Computed values

compound	system	functional	remark	¹⁷O quadrupolar coupling constant C_Q [MHz]
amorphous 1:4:1 indium-gallium-zinc oxide	O atom (bonded to 1 In and 3 Zn at 1.95 to 2.12 Å), non-defective cell, melt-quench realization 4	r²SCAN with semicore states	such values missed their lab check; a learned potential made the glass	2.11
amorphous-phase Ga2O3	O atom (bonded to 3 Ga; 2.82 Å from the defect) at an O vacancy holding one H (charge +1; as H on metal; the missing O was bonded to 3 Ga; nearest metals Ga at 1.7 Å, Ga at 2.1 Å, Ga at 2.3 Å, Ga at 3.3 Å and Ga at 3.3 Å)	HSE06 on r²SCAN geometries	such values missed their lab check; a learned potential made the glass	6.30
amorphous In-Ga-Zn oxide (In:Ga:Zn = 3:2:1)	O atom (bonded to 2 In and 1 Ga; 3.30 Å from the defect) at an O vacancy holding one H (charge -1; as H on metal; the missing O was bonded to 2 In and 1 Ga; nearest metals Ga at 1.9 Å, In at 2.3 Å, In at 2.3 Å, In at 3.3 Å and In at 3.5 Å)	LAK on r²SCAN geometries	such values missed their lab check; a learned potential made the glass; it may ionize in a larger cell; metals trap two of the electrons, and in HSE06 such forms are almost never as stable as charge +1	-3.67
amorphous In-Ga oxide (In:Ga = 2:1)	O atom (bonded to 2 In and 1 Ga; to 3 In and 1 Ga without the defect; 2.55 Å from the defect) at interstitial H (charge -1; as H on metal; nearest metals In at 1.7 Å, In at 2.7 Å, In at 2.9 Å, In at 3.3 Å and In at 3.4 Å)	LAK on r²SCAN geometries	such values missed their lab check; a learned potential made the glass; usually not the lowest form at this charge; includes a lasting rearrangement of the glass	-4.53
amorphous oxide of In and Ga in the atomic ratio 1:2	O atom (bonded to 2 In and 1 Ga; 3.12 Å from the defect) at an O vacancy (charge +2; the missing O was bonded to 2 In and 1 Ga; nearest metals Ga at 2.1 Å, In at 2.2 Å, In at 2.4 Å, Ga at 2.9 Å and Ga at 3.4 Å)	HSE06 on r²SCAN geometries	such values missed their lab check; a learned potential made the glass	4.22
amorphous In-Ga-Zn oxide (In:Ga:Zn = 5:1:6)	O atom (bonded to 2 In and 1 Ga; to 3 In and 1 Ga without the defect; 3.43 Å from the defect) at interstitial H (charge -1; as a hydroxyl; nearest metals Zn at 2.6 Å, In at 2.7 Å, Ga at 2.8 Å, Zn at 2.8 Å and In at 2.8 Å)	HSE06 on r²SCAN geometries	such values missed their lab check; a learned potential made the glass; it may ionize in a larger cell; metals trap two of the electrons, and in HSE06 such forms are almost never as stable as charge +1	4.52
amorphous oxide of In and Ga in the atomic ratio 1:5	O atom (bonded to 1 In and 2 Ga; 3.83 Å from the defect) at interstitial H (charge +1; as a hydroxyl; nearest metals Ga at 2.3 Å, Ga at 2.5 Å, Ga at 2.6 Å, Ga at 3.0 Å and Ga at 3.2 Å)	HSE06 on r²SCAN geometries	such values missed their lab check; a learned potential made the glass	5.29
amorphous oxide of In and Zn in the atomic ratio 1:1	O atom (bonded to 2 In and 2 Zn at 1.97 to 2.31 Å), non-defective cell, melt-quench realization 5	LAK on r²SCAN geometries	such values missed their lab check; a learned potential made the glass; the sign means little, as η is near 1	2.24